Q: What does DFT (LDA) give for TiNi4In3 (I4/mmm) (on the lattice of TiRh4In3)?
A: The electronic DOS in a window of about ±0.2 eV centered on the Fermi energy is 0.615 states/eV per atom.

Task: estimate the DFT-HSE06 result for C15 ScIr₂.
Answer: electronic DOS in a window of about ±0.2 eV centered on the Fermi energy 0.470 states/eV per atom

Q: What does r2SCAN+rVV10 give for Zr₂Nb₂B₃ (C2/m) (constrained to the Zr₂Nb₂C₃ lattice)?
A: The electronic DOS in a window of about ±0.2 eV centered on the Fermi energy is 0.493 states/eV per atom.

Task: estimate the OFR2 result for Hf₂Ir₂Co₂InGa (P4̄m2) ((001) biaxial strain, ε = +1%).
Answer: electronic DOS in a window of about ±0.2 eV centered on the Fermi energy 0.615 states/eV per atom